{"compound": "CHCHCHCC(ads) → CCHCHCC(ads) + H(ads) on the Mo(111) surface", "method": "r2SCAN+rVV10//rev-vdW-DF2", "remark": "not checked against measurements", "reaction energy (each species adsorbed separately) [eV]": -0.03}